Simulation summary

pristine Mo(110), reaction SiMe3(OMe) → SiMe3* + OMe* (SiMe3(OMe) = methoxytrimethylsilane), 1.12 nm² cell
functional: optB88-vdW//r2SCAN+rVV10
remark: r2SCAN+rVV10 missed its lab check on barriers
activation barrier (from the adsorbed state): 0.54 eV
transition-state energy (relative to the separated reactants): -0.37 eV

(110)-oriented silicon in which every top surface atom carries one H atom, etch step (*Si)(*SiH)2SiH + HF(g) + NH3(g) → (*Si)(*SiH)2SiF + H2(g) + NH3(g) (HF replacing H, with NH3 as the proton's relay), 1.25 nm² cell
functional: HSE06-D3(BJ)//r2SCAN+rVV10
remark: r2SCAN+rVV10 missed its lab check on barriers
activation barrier (from the adsorbed state): 0.95 eV
transition-state energy (relative to the separated reactants): 0.10 eV
reverse barrier (from the adsorbed products): 1.16 eV

Si₀.₅Ge₀.₅(100)-2×1 capped with one Cl per dimer atom, etch step (*Si)2(*SiCl)GeCl → the surface without it + GeCl2(g) (GeCl2 leaving, with its neighbour's Cl), at a site where one Ge atom starts bonded to Cl at 2.16, Si at 2.40, Si at 2.41, Si at 2.46 Å, 1.22 nm² cell
functional: HSE06-D3(BJ)//r2SCAN+rVV10
remark: r2SCAN+rVV10 missed its lab check on barriers; for the first to leave a perfect terrace; one random arrangement of the alloy; other bonds change too; the products lie above the transition state; the saddle covers only part of the step; the saddle may be that of another motion
activation barrier: 4.18 eV
overall barrier (largest rise from any state to a later one, desorption included): 4.82 eV

amorphous SiO₂ with an areal OH density of 4.1 groups/nm², reaction O-H* + SiH2(NEt2)2 → O-SiH2(NEt2)* + HNEt2 (first ligand exchange), 1.45 nm² cell
functional: RPBE//r2SCAN+rVV10
remark: r2SCAN+rVV10 missed its lab check on barriers; a higher saddle may lie on the way; one patch of a glass that a learned potential made
activation barrier (from the adsorbed state): 0.30 eV
transition-state energy (relative to the separated reactants): 0.51 eV
overall barrier (largest rise from any state to a later one, desorption included): 0.51 eV

hydroxylated monoclinic HfO2(-111), with 2.3 terminal OH and 2.3 bridging OH per nm², reaction O-H* + Ta(NtBu)(NEt2)3 → O-Ta(NtBu)(NEt2)2* + HNEt2 (first ligand exchange), 1.31 nm² cell
functional: rev-vdW-DF2//r2SCAN+rVV10
remark: r2SCAN+rVV10 missed its lab check on barriers
activation barrier (from the adsorbed state): 0.18 eV
transition-state energy (relative to the separated reactants): -1.23 eV
reverse barrier (from the adsorbed products): 0.25 eV
overall barrier (largest rise from any state to a later one, desorption included): 1.03 eV

otherwise hydrogen-covered 4H-SiC(0001), reaction SiCl3CH3(g) → SiCl2CH3* + Cl* (dissociative adsorption) at two neighbouring top atoms (bare Si and bare Si), 0.98 nm² cell
functional: ωB97M-V//r2SCAN+rVV10
remark: r2SCAN+rVV10 missed its lab check on barriers; a spin crossing wasn't calculated; a structure isn't fully relaxed
activation barrier (from the adsorbed state): -0.24 eV
overall barrier (largest rise from any state to a later one): 0.00 eV

pristine W(110) surface, reaction AlMe2* → AlMe* + Me* (further dissociation; following AlMe3 → AlMe2* + Me*; the grafted Al is bonded to four W of the surface), 1.13 nm² cell
functional: RPBE//r2SCAN+rVV10
remark: not checked against measurements
activation barrier (from the start of the path): 0.02 eV
reverse barrier: 0.25 eV

InP(100)-(2×2), ending in P dimers with one H each, etch step *PH + HI(g) → I (on 1 P) + *PH-H (HI splitting its H-I bond), 1.39 nm² cell
functional: RPBE//r2SCAN+rVV10
remark: not checked against measurements; a lower path may exist
activation barrier (from the adsorbed state): 0.79 eV
transition-state energy (relative to the separated reactants): 0.77 eV
reverse barrier: 0.06 eV

β-Si₃N₄(0001) terminated with 6.0 NH₂ and 6.0 NH groups per nm², reaction N-H* + Si2Cl6 → N-SiCl3* + SiHCl3 (first ligand exchange; SiCl3 = trichlorosilyl), 1.50 nm² cell
functional: ωB97M-V//r2SCAN+rVV10
remark: r2SCAN+rVV10 missed its lab check on barriers; a higher saddle may lie on the way; other bonds change too
activation barrier (from the adsorbed state): 1.27 eV
overall barrier (largest rise from any state to a later one, desorption included): 1.27 eV

a-Al₂O₃ slab with 7.2 surface OH per nm², reaction CoCp(CO)2 → Co(CO)2* + C5H5* (CoCp(CO)2 = dicarbonyl(cyclopentadienyl)cobalt), 1.11 nm² cell
functional: ωB97M-V//r2SCAN+rVV10
remark: r2SCAN+rVV10 missed its lab check on barriers; a higher saddle may lie on the way; includes a surface proton's move; one patch of a glass that a learned potential made; other bonds change too; the saddle covers only part of the step; the slab has a lower form
activation barrier (from the adsorbed state): 2.08 eV

amorphous AlN network, reaction Al-N + NH3 → Al-NH2 + H-N of one molecule with one Al-N bond, at one 1.86 Å bond picked for a low product, with the attacked Al bonded to 4 N, and the leaving N to 4 Al at angles of 94°, 101° and 139° to the bond
functional: r2SCAN+rVV10
remark: barely checked against measurements; a learned potential made the glass; other bonds change too; probably about 0.2 eV too low, to judge by coupled cluster on molecules; the search is unsure in glasses with a metal; next to no barrier is left with zero-point energy; the attacked bond doesn't fully break
activation barrier (from the molecule's lowest state beside the bond): 0.10 eV

monolayer MoS2, with one top S in 16 missing, etch step HBr(g) → Br (on 1 Mo) + H (on 2 Mo) (HBr splitting its H-Br bond, starting over Mo and S), 1.40 nm² cell
functional: r2SCAN+rVV10
remark: not checked against measurements
activation barrier (from the adsorbed state): 0.54 eV
transition-state energy (relative to the separated reactants): 0.27 eV
reverse barrier: 0.47 eV
overall barrier (largest rise from any state to a later one): 0.54 eV

otherwise H-covered Si(001)-2×1, reaction SiH2Cl2(g) → SiH2Cl* + Cl* (dissociative adsorption; SiH2Cl goes to the P atom and Cl to the Si atom) at the two atoms of one dimer (bare Si and bare P), 2.36 nm² cell
functional: RPBE//r2SCAN+rVV10
remark: r2SCAN+rVV10 missed its lab check on barriers; a barrierless path may exist
activation barrier (from the adsorbed state): 1.10 eV
transition-state energy (relative to the separated reactants): 1.29 eV
reverse barrier: 1.19 eV
overall barrier (largest rise from any state to a later one): 1.29 eV

Ge(100)(2×1) with two H atoms per dimer (one on each Ge), etch step (*Ge)2(*GeH)GeH + H2O(g) + NH3(g) → (*Ge)2(*GeH)Ge(OH) + H2(g) + NH3(g) (H2O replacing H, with NH3 as the proton's relay), 1.28 nm² cell
functional: HSE06-D3(BJ)//r2SCAN+rVV10 with a ωB97M-V cluster correction
remark: r2SCAN+rVV10 missed its lab check on barriers
activation barrier (from the adsorbed state): 1.76 eV
transition-state energy (relative to the separated reactants): 1.10 eV
reverse barrier (from the adsorbed products): 1.48 eV
overall barrier (largest rise from any state to a later one, desorption included): 1.76 eV

bare (100) face of TiN, reaction MoOF4 → MoOF4* (between the inhibitors) at a full inhibitor layer of butanethiol (bound by BuSH → C4H9S* + ½ H2; 5.6 per nm²), less one molecule per cell,, 1.78 nm² cell
functional: r2SCAN+rVV10
remark: not checked against measurements; the adsorbed precursor is ionized, so this holds only at about one per cell; the reference layer relaxed to a lower form; the top may be a constrained point on the way into the layer
activation barrier (from the adsorbed state): 0.40 eV

pristine Cu(111), reaction Ru(chd)(CO)3 → Ru(chd)(CO)2* + CO* (Ru(chd)(CO)3 = tricarbonyl(1,3-cyclohexadiene)ruthenium), 0.88 nm² cell
functional: RPBE//r2SCAN+rVV10
remark: r2SCAN+rVV10 missed its lab check on barriers; a lower, reacted state exists
activation barrier (from the adsorbed state): 0.26 eV